Calculated properties

ordered Ge1.5Si1.5N4 in R-3m, antimony-for-silicon substitution (SbSi), 1 in 6
functional: DFT-PBEsol
remark: doubtful
substitutional energy: 6.4 eV

face-centered cubic elemental lithium(110), 10.7 Å film
functional: DFT-r2SCAN
surface energy γ: 0.5 J m⁻²

LiBiO3 in R-3c, (11-20) surface, 10.9 Å film
functional: DFT (LDA)
remark: doubtful: it includes the strain energy of another functional's geometry
surface energy γ: 1.3 J m⁻²

ordered PtS0.5Se1.5 in P3m1, antimony-for-selenium substitution (SbSe) (site 3 of 3), 3.7% Sb
functional: DFT (LDA)
remark: doubtful: the average over energy may be far from the value at the Fermi level itself, and can even change the other way
DOS within ~0.4 eV of E_F: 0.244 states/eV per atom

Hg2PBr(11-20) in R3m, 8.7 Å film
functional: DFT-PBE
ionization energy: 5.5 eV

ordered Si0.5Ge2.5N4 in I-4
functional: HSE06@PBE
calculated maximum gap around the Fermi energy: 3.748 eV
calculated ε(lowest unoccupied) − ε(highest occupied): 3.748 eV

PdCo3Si4 in R3, ruthenium-for-cobalt substitution (RuCo), 1 in 12
functional: DFT-PBEsol
lattice constant a: 6.350 Å
length of lattice vector c: 7.904 Å
average distance from the impurity site to the 13 nearest atoms: 2.619 Å
relative variation of the volume per atom: 1.253 %

B2PN in P-4m2
functional: PBE0
calculated maximum gap around the Fermi energy: 2.108 eV
calculated ε(lowest unoccupied) − ε(highest occupied): 2.108 eV